compound; system; theory; remark; result
Ga at the coincidence interface of Mo(110) with β-Si3N4(0001); one solute atom per 1.05 nm², matched at 15:2 surface cells, rotated by 19.5°, Si3N4 strained by 3.6% and 1.5%; DFT (r2SCAN); "not checked against measurements; an idealized interface, with no sites tried inside the Si3N4; the fracture surfaces are metastable; may not be fully relaxed; the parted face has a broken bond, near which the guest sits; includes a transfer of charge that parted faces wouldn't have"; free-surface segregation energy, solute on the Si₃N₄ fracture surface, referenced to a substitutional site in bulk molybdenum (negative if bound) -2.06 eV
Au segregated to the coincidence interface between Mo(110) and Ru(0001); area per solute 1.05 nm², surface cell ratio 15:16, relative rotation 24.7°, residual Ru strain 3% / 0.9%; DFT (r2SCAN); "not checked against measurements; an idealized interface, with no sites tried inside the Ru"; free-surface segregation energy in molybdenum, solute on the Mo fracture surface, referenced to a bulk substitutional site (negative if bound) -1.75 eV
Pb impurity at the Σ9 (114)[11̄0] symmetric tilt grain boundary in body-centered cubic Mo; one impurity atom per 0.84 nm²; DFT (r2SCAN); not checked against measurements; free surface segregation energy E_seg (bulk Mo substitutional reference, as-cleaved solute site, exothermic negative) -3.68 eV
Ag segregated to the coincidence interface between Mo(110) and Ti(0001); area per solute 1.05 nm², surface cell ratio 15:14, relative rotation 0.4°, residual Ti strain 1.4% / -0.6%; DFT (r2SCAN); "not checked against measurements; an idealized interface, with no sites tried inside the Ti; the partner has distorted; a lower, rearranged form isn't counted; the host has moments that may be an artifact"; free-surface segregation energy in molybdenum, solute on the Mo fracture surface, referenced to a bulk substitutional site (negative if bound) -1.66 eV
interfacial Y at coincident Mo(110)/TiN(001); one solute atom per 0.84 nm², with TiN strained -1.9% and -4.1% to fit a 12:10 surface-cell match at 26.2° rotation; DFT (r2SCAN); "not checked against measurements; an idealized interface, with no sites tried inside the TiN; the fracture surfaces are metastable"; free-surface segregation energy, solute on the TiN fracture surface, referenced to a substitutional site in bulk molybdenum (negative if bound) 0.19 eV
Mo(110)/bcc-Ta(110) (coincidence interface, interfacial solute: Sn); area per solute 0.63 nm², surface cell ratio 9:8, relative rotation 19.5°, residual Ta strain 1.1% / 1.1%; DFT (r2SCAN); "not checked against measurements; an idealized interface, with no sites tried inside the Ta; an atom of the conductor has entered the other material"; free-surface segregation energy E_seg (substitutional site in bulk Mo → Ta fracture surface, negative if bound) -2.60 eV